TlAlMo2O8 (P-3m1), neutral Tl interstitial, 36-atom cell, from the pure elements
functional: DFT-r2SCAN
formation energy: 1.86 eV

rhombohedral Al4AgCo2(11-20) surface (R3m, no. 160), 7.0 Å thick film
functional: DFT-PBEsol
net magnetic moment: 0.30 μB/atom

tetragonal MnV2Ti2(110) surface (I4/mmm, no. 139), 8.5 Å thick film
functional: optB86b-vdW
density of states within about 0.2 eV of the Fermi level: 1.533 states/eV per atom

tetragonal SnNbZr (I4/mmm, no. 139), Sb replacing Sn (SbSn), 1 out of 10
functional: DFT-PBEsol
density of states within about 0.4 eV of the Fermi level: 0.544 states/eV per atom

tetragonal Cu3Rh(100) surface (I4/mmm, no. 139), 7.3 Å thick film
functional: r2SCAN+SOC
work function: 4.72 eV

orthorhombic RhNb(110) surface (Pmma, no. 51), 6.5 Å thick film
functional: r2SCAN+rVV10
computed band gap: 0.00 eV
expt.: bulk RhNb (phase not stated): band gap 0 eV (a metal, no gap)

monoclinic ZrHfSSe3 (Cm, no. 8)
functional: rVV10
hole mass (harmonic mean over directions): 0.480 m_e
shear modulus (Hill average): 23.00 GPa
Young's modulus (Hill average): 56.90 GPa
Poisson's ratio (Hill average): 0.237

tetragonal Sc2GeTe4(100) surface (I-4m2, no. 119), 5.8 Å thick film
functional: HSEsol
electron affinity: 3.95 eV

triclinic Mo3ZrS7Cl (P1, no. 1), two solute atoms far from each other
functional: GFN1-xTB (tight binding)
remark: doubtful: it relaxed to a cell whose proportions differ from the given one's by over 8%
density of states within about 0.4 eV of the Fermi level: 0.476 states/eV per atom
interaction energy of the pair (negative for attraction): 1.394 eV

ScZn2BiO6 (R3), neutral O vacancy (site 2 of 2), 40-atom cell, from the pure elements
functional: DFT-r2SCAN
formation energy: 2.57 eV

orthorhombic CdPb3S4 (Imm2, no. 44)
functional: DFT-PBEsol
formation energy: -0.49 eV/atom

AcIrH6 (R-3m), Zr substituting for Ac, 1 in 4
functional: DFT-PBEsol
remark: doubtful
net spin moment of the cell: 0.407 μB
largest spin moment on one atom: 0.287 μB

Zn2SiO4 (R-3), Mg substituting for Zn (site 2 of 2), 1 in 12
functional: DFT-HSE06
computed widest gap near the Fermi level: 4.921 eV
computed gap between filled and empty levels: 4.921 eV
expt.: undoped Zn2SiO4 (willemite, R-3): band gap 5.4 eV

rhombohedral Ni2RhBa2(10-10) surface (R-3m, no. 166), 3.7 Å thick film
functional: DFT-r2SCAN
remark: doubtful: a label or description may not fit the structure that was computed
surface energy: 0.69 J/m2

triclinic Pt5CaSb (P-1, no. 2), neutral vacancy on the Pt sublattice (VPt) (12-fold site), 42-atom host supercell
functional: DFT-PBEsol
density of states within about 0.4 eV of the Fermi level: 0.581 states/eV per atom

Sc4C3 (I-43d)
functional: PET-OMat-S (machine-learned potential)
longitudinal speed of sound in a polycrystal: 6.665 km/s
transverse speed of sound in a polycrystal: 3.389 km/s
elastic Debye temperature: 474.5 K